formula & space group & system & theory & remark & result \\
\hline
NbIr$_{2}$Co intermetallic & Amm2 & - & vdW-DF2 & - & DOS within ~0.2 eV of E$_{F}$ 0.620 states/eV per atom \\
ReSnS$_{2}$Se$_{2}$ & P$\bar{3}$m1 & - & rev-vdW-DF2 & - & DOS within ~0.2 eV of E$_{F}$ 0.552 states/eV per atom; spin polarisation of the electronic states near the Fermi level 59.14 %; largest atomic spin magnetic moment 0.819 μ_B \\
Pu$_{4}$As$_{3}$P & Pm$\bar{3}$m & - & optB86b-vdW+SOC & - & DOS within ~0.2 eV of E$_{F}$ 3.175 states/eV per atom; largest atomic spin magnetic moment 4.451 μ_B; maximum absolute local orbital moment 2.919 μ_B \\
barium silver phosphide (Ba$_{3}$Ag$_{2}$P$_{4}$) & C2/m & - & optB88-vdW & doubtful & DOS within ~0.2 eV of E$_{F}$ 0.342 states/eV per atom \\
HgSn$_{2}$SeTe$_{2}$ & I4/mmm & - & GAM & - & DOS within ~0.2 eV of E$_{F}$ 0.122 states/eV per atom \\
MnFe$_{2}$PdPt$_{2}$ intermetallic & P4mm & - & PBEsol+SOC & not the ground state & DOS within ~0.2 eV of E$_{F}$ 0.713 states/eV per atom; largest atomic spin magnetic moment 3.710 μ_B; maximum absolute local orbital moment 0.066 μ_B \\
UNi$_{4}$Al intermetallic & F$\bar{4}$3m & - & DFT (PBEsol) & - & DOS within ~0.2 eV of E$_{F}$ 1.404 states/eV per atom \\
palladium silver antimonide (PdAgSb$_{4}$) & P4/mmm & - & HSEsol & - & DOS within ~0.2 eV of E$_{F}$ 0.340 states/eV per atom \\
Nb$_{4}$B$_{2}$TiSe & P$\bar{6}$m2 & - & r2SCAN meta-GGA & - & DOS within ~0.2 eV of E$_{F}$ 0.693 states/eV per atom \\
SnZrS$_{2}$Se$_{2}$ & - & two-dimensional (2D) nanosheet, both in-plane lattice constants changed by -0.5% & DFT (PBEsol) & - & DOS within ~0.2 eV of E$_{F}$ 0.159 states/eV per atom; total energy per atom referenced to zero strain 0.515 meV per atom; mean in-plane stress (σ$_{xx}$ + σ$_{yy}$)/2 (negative in compression) -0.386 N/m \\
Co3Ni & R-3m & +3% biaxial strain in the (0001) plane, other dimensions held & DFT (PBEsol) & - & DOS within ~0.2 eV of E$_{F}$ 1.161 states/eV per atom; Fermi velocity averaged over the Fermi surface 2.874 10⁵ m/s; spin polarisation of the electronic states near the Fermi level -73.58 %; largest atomic spin magnetic moment 1.772 μ_B; total energy per atom referenced to zero strain 29.70 meV per atom; average in-plane stress (tensile positive) 15.11 GPa \\
La$_{2}$Ru$_{2}$CPb$_{2}$ & C2/m & - & TASK & - & DOS within ~0.2 eV of E$_{F}$ 0.433 states/eV per atom \\
nickel tin antimonide (Ni$_{3}$Sn$_{2}$Sb) & P4/mmm & - & rSCAN & doubtful & DOS within ~0.2 eV of E$_{F}$ 0.399 states/eV per atom \\
CaRhCl6 & R-3 & - & DFT (PBEsol) & - & DOS within ~0.2 eV of E$_{F}$ 0.749 states/eV per atom \\
cobalt nickel tungsten phosphide (CoNiW$_{2}$P$_{4}$) & P$\bar{3}$m1 & at a pressure of 4.5 GPa & AM05 & - & DOS within ~0.2 eV of E$_{F}$ 0.318 states/eV per atom \\
Ag5Ni3 & P2/m & - & r2SCAN+rVV10 & - & DOS within ~0.2 eV of E$_{F}$ 0.671 states/eV per atom \\
Hf$_{5}$C$_{4}$O & R$\bar{3}$m & - & SOGGA & - & DOS within ~0.2 eV of E$_{F}$ 0.266 states/eV per atom \\
LuRu2GeSi & I4mm & - & DFT (PBEsol) & - & DOS within ~0.2 eV of E$_{F}$ 0.540 states/eV per atom \\
zirconium tantalum molybdenum carbide (ZrTa$_{2}$Mo$_{2}$C$_{5}$) & C2/m & under biaxial strain of +3% in the (100) plane, other dimensions fixed & r2SCAN meta-GGA & - & DOS within ~0.2 eV of E$_{F}$ 0.222 states/eV per atom; total energy per atom referenced to zero strain 40.27 meV per atom; average in-plane stress (tensile positive) 17.65 GPa \\
L12 AgCu3 & Pm-3m & - & r2SCAN meta-GGA & - & DOS within ~0.2 eV of E$_{F}$ 0.297 states/eV per atom; VRH shear modulus G 46.28 GPa; Hill Young's modulus E$_{H}$ 125.2 GPa; stiffness matrix element C11 173.7 GPa; stiffness matrix element C12 125.3 GPa; stiffness matrix element C44 71.36 GPa \\
hafnium titanium nitride (HfTi$_{2}$N) & Cmmm & - & DFT-LDA & - & DOS within ~0.2 eV of E$_{F}$ 0.431 states/eV per atom; Fermi velocity averaged over the Fermi surface 3.593 10⁵ m/s \\
UNi$_{2}$Sn intermetallic & Fm$\bar{3}$m & - & r2SCAN meta-GGA & - & DOS within ~0.2 eV of E$_{F}$ 1.018 states/eV per atom; Fermi velocity averaged over the Fermi surface 2.130 10⁵ m/s; VRH shear modulus G 53.42 GPa; Hill Young's modulus E$_{H}$ 143.9 GPa; stiffness matrix element C11 251.8 GPa; stiffness matrix element C12 109.0 GPa \\
Co2Ag3Al3 & P4/mmm & at 5 GPa & HSEsol & - & DOS within ~0.2 eV of E$_{F}$ 0.257 states/eV per atom; spin polarisation of the electronic states near the Fermi level -14.38 %; largest atomic spin magnetic moment 1.502 μ_B \\
GdTe2 & P4/nmm & -1% uniaxial strain along [001] & mBEEF & doubtful & DOS within ~0.2 eV of E$_{F}$ 0.195 states/eV per atom \\